the transition state of the gas-phase protolysis TaI5 + HBr → TaBrI4 + HI, singlet path by ωB97X-D3(BJ) → distance between the H and I atoms of the bond being made 1.84 Å, Mayer bond order between the bond-forming H and I atoms 0.51
gas-phase complex formed between NbI$_5$ and HN(CH$_3$)$_2$ before protolysis releases HI and leaves Nb(N(CH$_3$)$_2$)I4, multiplicity: singlet by ωB97X-D3(BJ) → H-I internuclear distance for the bond formed in going from reactants to products 2.91 Å, MBO of the H–I bond that forms in the reaction 0.00